DFT results

## InGaZnO4 with an amorphous structure, O atom (bonded to 2 Ga and 1 Zn; to 2 Ga and 2 Zn without the defect; 2.22 Å from the defect) at an O vacancy (charge +2; the missing O was bonded to 1 In, 1 Ga and 1 Zn; nearest metals Ga at 2.1 Å, Zn at 2.1 Å, In at 2.5 Å, Ga at 3.0 Å and Zn at 3.4 Å)
LAK on r2SCAN geometries results
remark: such values missed their lab check; a learned potential made the glass
¹⁷O quadrupole coupling C_Q (eQV_zz/h): 3.90 MHz